Computed values

* orthorhombic NaO (Immm, no. 71), (0 1 0) facet, 4.8 Å thin film: HSE surface formation energy 0.44 J/m2